First-principles data

## MoP, (10-10)-oriented film, ~8 Å thick, outermost P replaced by C
DFT-LDA results
electron work function: 4.55 eV

## Au (001) surface [Fm-3m, no. 225], 10.3 Å thick layer
MACE-MPA-0 (machine-learned potential) results
specific surface energy: 0.88 J m-2
lab value: Au (Fm-3m): mean surface energy = 1.4 J/m² (solid-vapor)

## WMoS3Te [P3m1, no. 156], neutral tellurium-on-molybdenum antisite, 24-atom cell, μi = μi(pure element)
optB88-vdW results
formation enthalpy: 4.96 eV

## HfZrGeSiO8 [I-4, no. 82]
DFT (PBE) results
enthalpy of mixing ΔH_mix from the I-4 end members Hf2GeSiO8 and Zr2GeSiO8: 0.327 meV per atom

## NbMoSe2Te2 [P-6m2]
rev-vdW-DF2 results
lattice parameter along the a axis: 3.502 Å
unit cell dimension c: 13.31 Å

## Sr4Sb4Bi3P [I4mm, no. 107]
r2SCAN meta-GGA results
calculated density: 5.965 g/cm³
mean nearest-neighbour (NN) spacing: 2.905 Å
lattice parameter along the a axis: 6.634 Å
unit cell dimension c: 18.92 Å
average distance from P to the nearest atom: 2.448 Å
average distance from Bi to the nearest atom: 2.855 Å

## TaS2 [R-3m, no. 166], freestanding sheet, 4-layer slab
PBE+D3(BJ) results
cleavage energy Ecl: 0.63 J m-2

## Ti2N2O (010) surface [Cc, no. 9], 10.3 Å thick layer
DFT (PBE) results
calculated energy gap: 1.66 eV